Computed values

formula; symmetry; case; theory; remark; result
OOH adsorbed on the Cu(111) surface; -; -; rev-vdW-DF2; -; "net Bader charge on the adsorbate -0.65 e; work function change on adsorption (one adsorbate per 0.9 nm²) -0.16 eV; highest harmonic wavenumber of the adsorbate 3559 cm-1"
additional C atom in a-Ru₅₀Ta₅₀; -; in one cell, at the highest saddle of the easiest endless path, with nearby atoms Ru 2.01, Ta 2.09, Ta 2.10, Ta 2.12, Ru 2.31 Å away; r²SCAN; "a learned potential made the glass; no mode is imaginary here, as the unstable one also moves the host"; "vibrational frequency of C in the fixed host (lowest of three modes) 133 cm⁻¹; vibrational frequency of C in the fixed host (middle of three modes) 627 cm⁻¹; vibrational frequency of C in the fixed host (highest of three modes) 697 cm⁻¹"
OH adsorption complex on clean Pt(111); -; intact molecule, surface coverage 0.94 nm^-2; rev-vdW-DF2; -; shortest bond from adsorbate O to surface Pt 2.15 Å
Al₀.₇₅Sc₀.₂₅N (wurtzite), Y content 16.7% of cation sites; -; (0001) layer biaxially strained by -3%, one Al₂₈Sc₁₂Y₈N₄₈ quasirandom cell, no configurational averaging; LDA; the same calculation in HSE06 missed its lab check; calculated band gap (counting any defect levels) 2.99 eV
Si₃N₄ (amorphous, 4.3 F and 4.3 NH per nm² of surface); -; "reaction Hf(NMe2)4 → Hf(NMe2)3* + NMe2* (opening one of the surface's Si-N bonds; Hf(NMe2)4 = tetrakis(dimethylamido)hafnium), in-plane cell area 1.16 nm², pressure of the gas 10 Pa"; transition-state theory on HSE06-D3(BJ)//r2SCAN+rVV10; "r2SCAN+rVV10 missed its lab check on sticking probabilities; crowded by its periodic images; its edge-sharing tetrahedra may be unusually reactive; one patch of a glass that a learned potential made; the saddle may be that of another motion; the slab has a lower form"; log10 of the rate constant of the reaction from the adsorbed state in s⁻¹ (250 °C) 9.1
CH₂CO adsorbed on the Ru(101̄5) surface; -; -; r2SCAN+rVV10//rev-vdW-DF2; the same calculation in rev-vdW-DF2 missed its lab check on binding energies; "harmonic free energy of adsorption at 10 Pa (200 °C) -1.32 eV; harmonic free energy of adsorption at 10 Pa (300 °C) -1.04 eV; harmonic free energy of adsorption at 10 Pa (400 °C) -0.76 eV"
initially bare Ge(100), with buckled dimers (p(2×2)), after adsorbing 12.5 O per nm²; -; removal of one surface atom as GeO(g), 1.28 nm² cell; HSE06//r2SCAN+rVV10; "not checked against measurements; a rebuilt layer, which a real surface needn't reach; an upper bound"; removal energy (at the easiest site found, with any ligands taken from the surface) 2.49 eV
molybdenum (Mo); Im3̄m; Cr(Mo); GGA-PBEsol; this method missed its lab check; "change in formation energy at a hydrostatic volume change of -1.5% -100 meV; change in formation energy at a hydrostatic volume change of +1.5% 94 meV; change in formation energy at -2% biaxial strain in the (110) plane -161 meV; change in formation energy at +2% biaxial strain in the (110) plane 123 meV; change in formation energy at -1% strain under uniaxial stress along [100] -33 meV; change in formation energy at +1% strain under uniaxial stress along [100] 30 meV"
Mg-doped layered hexagonal ZnO (33.3% of cation sites, layers held flat); -; in-plane cell vectors of the wurtzite phase's (0001) plane scaled by +3% biaxial strain, one special quasi-random Zn₃₂Mg₁₆O₄₈ cell; r2SCAN+rVV10; -; "volume per cation site 21.64 Å³; c/a ratio 1.346; mean in-plane stress (positive if tensile) -9.4 GPa"
cadmoselite (cadmium(II) selenide); -; Si(Cd); DD-RSH-CAM; spin-orbit coupling matters here, and is left out; "transition level above valence band (+2/0) 2.01 eV; transition level below conduction band (+2/0) 0.09 eV"
gas-phase dissociative ionization e⁻ + GaCpCl2 → GaCl2 + Cp⁺ + 2 e⁻; -; -; ωB97M-V//ωB97X-D3(BJ); not checked against measurements; thermochemical threshold energy at 0 K 10.90 eV
L12 PdCu3; Pm-3m; r2SCAN structure; r²SCAN; -; mean Fermi velocity 8.49 ×10⁵ m/s
m-HfO₂ (space group P21/c) with uncompensated oxygen vacancies at 1.56% of oxygen sites; -; constrained to polar-phase (111) (ε_biaxial = +2%), own most stable orientation, Hf₃₂O₆₃ per cell; r²SCAN; not checked against measurements; "shortest edge of the pseudocubic cell 4.942 Å; middle edge of the pseudocubic cell 5.106 Å; longest edge of the pseudocubic cell 5.310 Å"
the reaction CC(O)CHCO* → CHC(C)O* + CO* on Rh(211); -; -; optB88-vdW//rev-vdW-DF2; not checked against measurements; reaction energy (each species adsorbed separately) -0.77 eV
a free-standing (001) film of 6 cation layers cut from brookite (Pbca) TiO2; -; indexed on a 9.2 × 5.4 × 5.1 Å cell, at +2% biaxial strain, bare; PBEsol in Quantum ESPRESSO on r2SCAN+rVV10 geometries; not checked against measurements; surface energy (mean of both faces, relative to the equally strained crystal) 0.96 J/m²
the reaction Al(C2H5)* + H* → Al* + C2H6* on Al/Rh-terminated RhAl(110); -; -; r2SCAN+rVV10//rev-vdW-DF2; this method puts whole depositions too far uphill; reaction energy (each species adsorbed separately) 0.71 eV
OH- and H-passivated Si(100)-2×1 (one of each per dimer, OH lining one side of the row and H the other); -; "surface Si atom (bonded to 3 Si, and to Cl of the adsorbate; 1.6 Å below the adsorbate-free surface's top heavy atom) beside reacted BCl3 (split into BCl2HO (with OH from the slab, with no bond to the surface) and Cl (on Si)), adsorption density 0.85 nm⁻²"; r2SCAN on r2SCAN+rVV10 geometries; other products may be lower; "Bader charge of Si (ground state) 0.53 e; Bader charge of Si (with the core hole, counting its charge) -0.56 e"
L12 NbRu₃; -; -; TASK; not checked against measurements; "ballistic conductance per area (across the (001) plane) 1.54 ×10¹⁵ S/m²; ballistic conductance per area (across the (110) plane) 1.53 ×10¹⁵ S/m²; ballistic conductance per area (across the (111) plane) 1.56 ×10¹⁵ S/m²; ballistic conductance per area (mean over all planes) 1.55 ×10¹⁵ S/m²"
the gas-phase reaction CH3CH(CH3)OH → CH3CHCH2 + H2O; -; -; ωB97M(2)//PBE0-D3(BJ); the same calculation in ωB97M-V missed its lab check on main-group barriers; activation enthalpy at 298 K (one step) 268.7 kJ/mol
RuAl; Pm-3m; Cl trapped at a vacancy of Al, Cl next to 8 Ru and 6 Al, including the vacancy's formation, Cl taken from Cl2 gas, removed Al referred to the pure element; RPBE on rescaled r2SCAN geometries; not checked against measurements; "solution energy (without zero-point energy) 4.56 eV; solution energy (with zero-point energy from r2SCAN) 4.57 eV"
rutile stannic oxide; -; Ti(Sn), charge-neutral; HSE; -; "on-site force constant of Ti (softest direction) 14.3 eV/Å²; on-site force constant of Ti (intermediate direction) 15.4 eV/Å²; on-site force constant of Ti (stiffest direction) 22.8 eV/Å²"
third intermediate in the aqueous cleavage of the Si-O bond of SiF3-OB(OH)3⁻ (a cluster model of borosilicate glass) by water (helped by H3PO4); -; "3 further explicit waters, etchant at 1 mol/L, associative path; at this point: adduct"; B3LYP-D4/C-PCM; -; Si-O distance (bond to the leaving group) 1.863 Å
(120) twin boundary in C54 TiSi₂; -; a shortest, c longest; r2SCAN + Landauer transport; "this method missed its lab check on pure metals' clean boundaries; a lower structure may exist; may not be converged"; "specific resistance 2.01 fΩ m²; mean electron reflection probability 56.0 %; Landauer conductance per area 0.2793 ×10¹⁵ S/m²"
gas-phase dissociative electron attachment e⁻ + CoCp(CO) → CoCp⁻ + CO; -; -; PBE0-D3(BJ)//ωB97X-D3(BJ); "not checked against measurements; a structure keeps a stray imaginary mode"; thermochemical threshold energy at 0 K 1.29 eV
amorphous HfO₂ film surface with an areal OH density of 6.7/nm²; -; "reaction O-H* + HfCp2Me2 → O-Hf(C5H5)Me2* + CpH (HfCp2Me2 = bis(cyclopentadienyl)dimethylhafnium) at a full inhibitor layer of butanethiol (bound by BuSH + OH* → C4H9S* + H2O; 3.3 per nm²), less one molecule per cell,, in-plane cell area 1.19 nm², pressure of the gas 10 Pa"; transition-state theory on HSE06-D3(BJ)//r2SCAN+rVV10; "not checked against measurements; one patch of a glass that a learned potential made; with estimated vibrations"; log10 of the rate constant of the reaction from the adsorbed state in s⁻¹ (250 °C) -0.2
wurtzite GaN with 16.7% Zn and 16.7% Zr on the cation sublattice; -; (0001) layer biaxially strained by 0%, one Ga₃₂Zn₈Zr₈N₄₈ quasirandom cell, no configurational averaging; r2SCAN+rVV10; -; "density 5.969 g/cm³; effective polar phonon frequency (perpendicular to c) 516 cm-1; effective polar phonon frequency (along c) 423 cm-1"
MoSi2; I4/mmm; In on Si's site; GGA-PBEsol; not checked against measurements; "formation energy relative to that of In's most stable site (extreme Mo-rich limit, where a native defect costs no energy) 0.00 eV; formation energy relative to that of In's most stable site (extreme Si-rich limit, where a native defect costs no energy) 1.89 eV; formation energy relative to that of In's most stable site (chemical potentials midway between their two extremes) 0.00 eV"
low-density a-InGaZnO₄ (ρ = 4.75 g/cm³); -; "O atom (bonded to 1 Ga and 2 Zn; 3.62 Å from the defect) at an O vacancy (charge +2; the missing O was bonded to 1 In and 2 Ga; nearest metals In at 2.5 Å, Ga at 2.6 Å, Ga at 2.8 Å, Zn at 3.3 Å and Zn at 3.3 Å)"; HSE06 on r2SCAN geometries; "such values missed their lab check; a learned potential made the glass"; quadrupole coupling C_Q of ¹⁷O 5.31 MHz
cobalt monosilicide (CoSi); P2₁3; unsupported 1.1-nm-thick nanosheet with (100) faces, made, thickness: 20 atomic layers, both terminations: Co/Si, cut 0.87 Å above the next Co/Si layer, top-face adsorbate: F (ordered, 5.2 atoms/nm²), T: 300 K, current: in-plane <100> axis of higher conductance; PBEsol + non-self-consistent spin-orbit coupling on rescaled r2SCAN geometries; "not checked against measurements; functionals differ widely on its moments"; "ballistic conductance per width (Fermi level shifted by -0.2 eV) 4.53 G₀/nm; ballistic conductance per width (Fermi level shifted by -0.1 eV) 3.26 G₀/nm; ballistic conductance per width (Fermi level shifted by +0.1 eV) 4.30 G₀/nm; ballistic conductance per width (Fermi level shifted by +0.2 eV) 3.89 G₀/nm"
amorphous InGaZnO_x (In/Ga/Zn molar ratio 2/1/1); -; "O atom (neighbours In at 2.09 Å (which has 5 O), Ga at 2.11 Å (5 O), In at 2.28 Å (5 O), In at 2.31 Å (6 O); 2.58 Å from the defect) at an O vacancy (charge +1; the missing O was bonded to 3 In and 1 Ga; nearest metals In at 1.9 Å, In at 2.0 Å, Ga at 2.4 Å, In at 2.8 Å and Zn at 3.3 Å)"; LAK on r2SCAN geometries; "a learned potential made the glass; it may ionize in a larger cell; this form is never the stable one in HSE06"; "net s spin on the atom (in its PAW sphere) 0.008 electrons; net p spin on the atom (in its PAW sphere) 0.049 electrons"
CH₃C(CH)CH₂/NiAl(110) with mixed Al/Ni termination; -; -; r2SCAN+rVV10//rev-vdW-DF2; the same calculation in rev-vdW-DF2 missed its lab check; formation energy (against CH4(g) and H2(g)) 4.05 eV
the gas-phase ion-pair formation e⁻ + NbF2Cl → NbF2⁺ + Cl⁻ + e⁻; -; -; ωB97M-V//ωB97X-D3(BJ); not checked against measurements; thermochemical threshold energy at 0 K 8.77 eV